[PBEsol+DMFT] intermetallic BaMn₂Bi₂ (I4/mmm, no. 139), at 0.5 GPa: largest local d moment surviving at long times in the paramagnet = 4.709 Bohr magnetons, maximum equal-time d-shell moment = 4.743 Bohr magnetons